| Crystal | System | Method | Remark | Result |
|---|---|---|---|---|
| gas-phase reaction Te(OEt)2 + H2O → Te(OH)(OEt) + EtOH | - | transition-state theory on ωB97M(2)//PBE0-D3(BJ) | not checked against measurements; the barrier from the reactants' complex may be much higher | log10 of the rate per molecule in s⁻¹ under 100 Pa of the co-reactant (200 °C) -4.5; log10 of the rate per molecule in s⁻¹ under 100 Pa of the co-reactant (300 °C) -3.3; log10 of the rate per molecule in s⁻¹ under 100 Pa of the co-reactant (400 °C) -2.4 |
| monoclinic Hf$_{0.75}$Zr$_{0.25}$O$_{2}$, space group P21/c, doped with aluminum (12.5% of cation sites) and containing 3.12% compensating oxygen vacancies | stress-free, one quasi-random Hf21Zr7Al4O62 cell | DFT (PBEsol) | not checked against measurements | mean optical permittivity 4.78 |